{"formula": "Hf2Te", "sg": "#12", "xc": "r2SCAN meta-GGA", "volumetric mass density [g cm⁻³]": 9.68, "formation energy ΔE_cp relative to the most competing phases [meV atom⁻¹]": 26, "cohesive energy E_c [eV atom⁻¹]": 5.55, "Fermi-level density of states [per eV per atom]": 0.46}